Computed values

Within r2SCAN, FeNiSiO4 (Pnma) is found to have a magnetic moment of 0.0 Bohr magnetons per atom.
pyrochlore Dy2Hf2O7 (+1% uniaxial strain along [110]) was studied in PBEsol, where its magnetic moment equals 0.9 Bohr magnetons per atom.
BaMn6Ni2Al3 (P6/mmm) was studied in PBE, where its magnetic moment equals 0.0 Bohr magnetons per atom.
olivine-type LiNiPO4 was studied in r2SCAN, where its magnetic moment equals 0.0 Bohr magnetons per atom.
Within r2SCAN, LiCrSnO4 (Imma) is found to have a magnetic moment of 0.0 Bohr magnetons per atom.
A15 V3Ga (Pm-3n) was studied in PBE (remark: doubtful), where its magnetic moment equals 0.2 Bohr magnetons per atom.
Within PBE, NaFeNb2O6 (P4/mmm) (at 10 GPa) is found to have a magnetic moment of 0.3 Bohr magnetons per atom.
MnFe6Co (P4/mmm) (-1.5% biaxial strain in the (001) plane) was studied in PBEsol, where its magnetic moment equals 2.0 Bohr magnetons per atom.
Within TPSS, NiGa2S4 (C2/m) is found to have a magnetic moment of 0.0 Bohr magnetons per atom.
Within LDA (VWN), Ti2CoSi (F-43m) (+2% biaxial strain in the (001) plane) is found to have a magnetic moment of 0.7 Bohr magnetons per atom.
Sr2Co2O5 (P4/mmm) (spins ferromagnetic) was studied in PBEsol, where its magnetic moment equals 0.6 Bohr magnetons per atom.
Within PBE, WFe22B6 (F-43m) is found to have a magnetic moment of 1.5 Bohr magnetons per atom.